Calculations on Po$_2$Te in P$\bar{3}$m1, trigonal with r²SCAN, from the Fermi surface yield a mean free-carrier plasma frequency ω$_{pl}$ of 6.74 eV.
With r²SCAN+rVV10, we obtain for BiPSSn in Pmn2$_1$, orthorhombic a theoretical energy band gap of 0.22 eV.
With G0W0@PBEsol, we obtain for Hf$_3$MgN$_4$ in Pm$\bar{3}$m, cubic (start: PBEsol) a τ$_e$ at 2 eV (G₀W₀, PBEsol starting point) of 9.1 fs, an electron IMFP at 2 eV from PBEsol-based G0W0 of 6.7 nm, a G0W0/PBEsol hot-hole lifetime at 2 eV of 7.7 fs, an inelastic mean free path λ$_h$ for holes at 2 eV from one-shot GW with a PBEsol starting point of 5.9 nm and an electron IMFP at 5 eV from PBEsol-based G0W0 of 1.5 nm.
With Boltzmann equation in r²SCAN+U, we obtain for NbO$_{10}$V$_3$ in P4, tetragonal (temperature: 300) an orientation-averaged phonon thermal conductivity at T = 300 K from r²SCAN+U Boltzmann transport calculations of 3.77 W/m·K, a lattice thermal conductivity κ$_l$ along the lowest-conductivity direction, calculated with r²SCAN+U at 300 K of 1.88 W/m·K, a maximum-to-minimum directional phonon thermal conductivity ratio at 300 K from r²SCAN+U of 2.5, a mean relative phonon linewidth at 300 K (r2SCAN+U) of 2.8 % and a relative contribution of phonon coherences to the lattice thermal conductivity at 300 K (BTE, r2SCAN+U) of 13.83 %.